Crystal & Case & Method & Remark & ²⁹Si isotropic hyperfine coupling constant [MHz] & ²⁹Si anisotropic HFCC A$_{aniso}$ (A∥ = A$_{iso}$ + 2A_aniso) [MHz] \\
\hline
silicon (Si) & pair made of a substitutional germanium dopant and hydrogen in an interstitial position (Ge$_{Si}$–H$_{i}$), charge 0, spin 1/2, about C3v symmetry, nucleus: Si with 4 Si at 2.33 to 2.36 Å, 3.52 Å from the atom with the most spin, mean of 3 alike & DD-PBE0 on HSE06 geometries & this charge is never the stable one; probably depends on the cell's size; rough, as it's sensitive to the k-mesh; the isotropic part lacks core polarization & -8.28 & 0.44 \\